{"formula": "SnSrO₃", "sg": "C2/m, #12", "xc": "r2SCAN", "mean Bader charge on strontium atoms [e]": 1.61, "mean Bader charge on tin atoms [e]": 2.52, "mean Bader charge on oxygen atoms [e]": -1.38}
{"formula": "Pt₄PdMg", "sg": "P2₁/m, #11", "xc": "r2SCAN", "mean Bader charge on magnesium atoms [e]": 1.65, "mean Bader charge on palladium atoms [e]": -0.21, "mean Bader charge on platinum atoms [e]": -0.36}
{"formula": "TiCrLaCaO₆", "sg": "Pc, #7", "xc": "r2SCAN+U", "mean Bader charge on calcium atoms [e]": 1.61, "mean Bader charge on lanthanum atoms [e]": 2.15, "mean Bader charge on chromium atoms [e]": 1.88, "mean Bader charge on titanium atoms [e]": 2.36, "mean Bader charge on oxygen atoms [e]": -1.33}
{"formula": "AgCeSrSe₂S", "sg": "Cmcm, #63", "xc": "r2SCAN+rVV10", "mean Bader charge on silver atoms [e]": 0.16, "mean Bader charge on strontium atoms [e]": 1.55, "mean Bader charge on cerium atoms [e]": 1.79, "mean Bader charge on selenium atoms [e]": -1.16, "mean Bader charge on sulfur atoms [e]": -1.19}
{"formula": "BiIn₂Sb", "sg": "P4̄m2, #115", "xc": "r2SCAN+rVV10", "mean Bader charge on indium atoms [e]": 0.48, "mean Bader charge on bismuth atoms [e]": -0.43, "mean Bader charge on antimony atoms [e]": -0.52}
{"formula": "UPdBa₂S₅", "sg": "Cmc2₁, #36", "xc": "r2SCAN+rVV10", "mean Bader charge on barium atoms [e]": 1.47, "mean Bader charge on palladium atoms [e]": 0.19, "mean Bader charge on uranium atoms [e]": 2.10, "mean Bader charge on sulfur atoms [e]": -1.05}
{"formula": "Zn₂PtCr", "sg": "Fm3̄m, #225", "xc": "r2SCAN", "mean Bader charge on chromium atoms [e]": 0.79, "mean Bader charge on platinum atoms [e]": -1.34, "mean Bader charge on zinc atoms [e]": 0.28}
{"formula": "IrLaI", "sg": "P3̄m1, #164", "xc": "r2SCAN+rVV10", "mean Bader charge on lanthanum atoms [e]": 1.70, "mean Bader charge on iridium atoms [e]": -1.03, "mean Bader charge on iodine atoms [e]": -0.67}
{"formula": "γ-Ti3O5", "sg": "C2/c", "xc": "r2SCAN+U", "mean Bader charge on titanium atoms [e]": 2.17, "mean Bader charge on oxygen atoms [e]": -1.30}
{"formula": "Ir₃Te₈", "sg": "R3̄, #148", "xc": "r2SCAN+rVV10", "mean Bader charge on iridium atoms [e]": -0.40, "mean Bader charge on tellurium atoms [e]": 0.15}
{"formula": "ZnPd₆Zr", "sg": "P4/mmm, #123", "xc": "r2SCAN", "mean Bader charge on zirconium atoms [e]": 1.83, "mean Bader charge on palladium atoms [e]": -0.39, "mean Bader charge on zinc atoms [e]": 0.54}
{"formula": "Sb₃TeCl₇", "sg": "Cm, #8", "xc": "r2SCAN+rVV10", "mean Bader charge on antimony atoms [e]": 1.43, "mean Bader charge on tellurium atoms [e]": -0.26, "mean Bader charge on chlorine atoms [e]": -0.57}